Simulation summary

[DFT-PBEsol] L12 TiPd3 [Pm-3m], As substituting for Pd, 1 in 24: substitution energy = 1.85 eV
[hybrid DFT (HSE06)] TlCoCl3(10-10) surface [P6_3/mmc], film 11.7 angstroms in thickness (remark: doubtful: this k-mesh is coarse for a metal): electron affinity = 3.26 eV